compound, symmetry, system, theory, remark, result
Ru3NiAl4, Cmmm, "ε = +1.6% along [001], all other strain components zero", BLYP, -, electronic DOS in a window of about ±0.2 eV centered on the Fermi energy 0.494 states/eV per atom
Ni5GaP, P4/mmm, +1.6% equibiaxial strain in (100), AM05, -, electronic DOS in a window of about ±0.2 eV centered on the Fermi energy 0.192 states/eV per atom
ZrPdAuIn, F-43m, -2% equibiaxial strain in (111), PBEsol, -, electronic DOS in a window of about ±0.2 eV centered on the Fermi energy 0.432 states/eV per atom; average Fermi velocity 5.772 10⁵ m/s; strain energy per atom 12.96 meV/atom; half-trace of the in-plane stress tensor (compression negative) -5.457 GPa
HfNiAl, P-62m, -, WC, -, electronic DOS in a window of about ±0.2 eV centered on the Fermi energy 0.415 states/eV per atom
ZrGa2-type TiAl2, -, -, r2SCAN-L, -, electronic DOS in a window of about ±0.2 eV centered on the Fermi energy 0.430 states/eV per atom
LaCoGe, P4/nmm, -, PBEsol+SOC, -, electronic DOS in a window of about ±0.2 eV centered on the Fermi energy 0.584 states/eV per atom; highest spin moment of any atom 0.450 μ_B; magnitude of the largest atomic orbital magnetic moment 0.021 μ_B
Rh2Al3, Fddd, -, AM05, -, electronic DOS in a window of about ±0.2 eV centered on the Fermi energy 0.266 states/eV per atom
epsilon-Ag3Sn, -, +2% equibiaxial strain in (100), r²SCAN, doubtful, electronic DOS in a window of about ±0.2 eV centered on the Fermi energy 0.278 states/eV per atom; strain energy per atom 5.188 meV/atom
ZrPdCuIn, F-43m, -, HSE06, -, electronic DOS in a window of about ±0.2 eV centered on the Fermi energy 0.264 states/eV per atom; average Fermi velocity 5.963 10⁵ m/s
Hf3Pt2CoAl3, P-62m, -, optB88-vdW, -, electronic DOS in a window of about ±0.2 eV centered on the Fermi energy 0.545 states/eV per atom
NiSbSn, R-3m, "under biaxial strain of -1.5% in the (0001) plane, other dimensions fixed", rSCAN, -, electronic DOS in a window of about ±0.2 eV centered on the Fermi energy 0.474 states/eV per atom
NbS, P-6m2, "+2.25% biaxial strain in the (0001) plane, other dimensions held", WC, -, electronic DOS in a window of about ±0.2 eV centered on the Fermi energy 0.679 states/eV per atom; average Fermi velocity 5.231 10⁵ m/s